Calculated properties

crystalline InGaZnO₄ (R3m) at a substitutional Ce doping level of 1.4×10²¹/cm³ (Zn-site fraction 11.1%) (host crystal with unmixed Ga and Zn layers at its undoped r2SCAN lattice constants, regularly spaced neutral dopants, without spin-orbit effects) was studied in HSE06 on r²SCAN geometries (remark: this method missed its lab check), where its electron optical mass equals 0.449 m_e and its bare free-carrier plasmon energy equals 2.04 eV.
Within harmonic transition-state theory on RPBE//rev-vdW-DF2, SiHCl₃(ads) → SiHCl₂(ads) + Cl(ads) on Si-terminated NbSi₂(101̄2), N(CH₃)₂-precovered at 3.9 nm⁻² (supercell area of 1.53 nm²) (remark: the barrier may be too low, as DFT didn't follow the whole path) is found to have a decadic logarithm of the reactive sticking coefficient at 300 °C in the absence of blocking by the layer of -23.2.
Within finite-field PBEsol, those unreacted O-H bonds that were held in place (5 per cell) around the step O-MoCl4* + SiH4 → O-MoHCl3* + SiH3Cl (earlier: MoCl5 binds at O-H and loses Cl as HCl) on low-cristobalite SiO₂(101) (single-silanol coverage: 4.9 nm⁻²) (1.6 nm² surface cell) (remark: not checked against measurements; each bond is taken as a local mode) is found to have a total IR intensity of their stretching modes before the reaction step (electric field normal to the surface) of 46 km/mol.
A Zn atom (bonded to 4 O at 1.95 to 2.04 Å) in a-InGaZnO (In:Ga:Zn = 2:1:3) (defect-free, melt-quenched sample 6) was studied in r2SCAN meta-GGA (remark: such values missed their lab check; a learned potential made the glass), where its ⁶⁷Zn quadrupolar coupling constant C_Q equals 19.8 MHz and its electric field gradient asymmetry parameter equals 0.54.
a bilayer of GaSe-type GaInS2 (S-Ga-In-S from the bottom) on GaSe in AbbA CaaC stacking (stacking listed bottom to top, anions in uppercase, layers strained to a common in-plane lattice constant) was studied in optB86b-vdW (remark: not checked against measurements; sensitive to the choice of valence shells), where its total energy minus that of the AbbA BccB stacking sequence equals 1.71 meV per unit cell and its interlayer distance between facing atomic planes equals 3.151 angstrom.
The boron-magnesium pair (BGa–MgGa) in wurtzite gallium nitride (charge 0, spin 1/2, about C1 symmetry, nucleus: Ga with 4 N at 1.92 to 1.94 Å, 1.93 Å from the atom with the most spin) was studied in HSE06 hybrid DFT (remark: the isotropic part lacks core polarization), where its A_iso(⁶⁹Ga) equals -105 MHz and its ⁶⁹Ga anisotropic hyperfine parameter b (A∥ = a + 2b) equals -0.93 MHz.
Within binary-encounter-Bethe (BEB) theory on G0W0 levels//ωB97X-D3(BJ), gaseous Ga(NEtMe)2 (name: bis(ethylmethylamido)gallium) (remark: not checked against measurements) is found to have a total EI cross section (8 eV) of 0.110 Å², a total EI cross section (10 eV) of 0.982 Å², a total EI cross section (12 eV) of 1.98 Å², a total EI cross section (15 eV) of 4.60 Å², a total EI cross section (20 eV) of 10.4 Å² and a total EI cross section (30 eV) of 18.7 Å².
a shorted capacitor of tetragonal (P4mm) PbZr0.5Ti0.5O3 (001) between O-ended RuO2(101) electrodes (11 cation planes thick, ending in (Zr,Ti)O2, ordered alloy, rutile RuO2 strained to fit the film, abrupt single-domain model) was studied in r²SCAN+rVV10 (remark: not checked against measurements), where its bulk value of the average out-of-plane cation–anion polar shift equals 0.42 angstrom.